formula & symmetry & system & theory & remark & result \\
\hline
orthorhombic WTiO4 & Pmn21, No. 31 & at 8 GPa & LAK & - & density of states N(E) averaged over approximately EF ± 0.4 eV 0.407 states/eV per atom \\
Sn6C5Ge & Pmm2 & - & optB86b-vdW & - & density of states N(E) averaged over approximately EF ± 0.4 eV 0.068 states/eV per atom \\
PdNiAg2 & Pmmm & spins alternating (100) planes & DFT-PBEsol & doubtful & density of states N(E) averaged over approximately EF ± 0.4 eV 1.005 states/eV per atom \\
monoclinic InLiS & C2/m, No. 12 & at 4 GPa & DFT-PBE & - & density of states N(E) averaged over approximately EF ± 0.4 eV 0.136 states/eV per atom \\
orthorhombic Pt2NiAg2Cu7 & Pmm2, No. 25 & +2% biaxial strain in the (001) plane, other dimensions held & RPBE & - & density of states N(E) averaged over approximately EF ± 0.4 eV 0.465 states/eV per atom \\
orthorhombic FePtAuNi & Pmmm, No. 47 & at 8 GPa & WC & - & density of states N(E) averaged over approximately EF ± 0.4 eV 0.930 states/eV per atom; largest local magnetic moment (spin contribution) 3.082 Bohr magnetons \\
tetragonal CdSnZnO3 & P4mm, No. 99 & on the lattice of MgSnZnO3 & DFT (LDA) & doubtful & density of states N(E) averaged over approximately EF ± 0.4 eV 0.181 states/eV per atom \\
monoclinic TaTi2SnSe8 & P2/m, No. 10 & at 4 GPa & r2SCAN+D3(BJ) & doubtful & density of states N(E) averaged over approximately EF ± 0.4 eV 0.294 states/eV per atom \\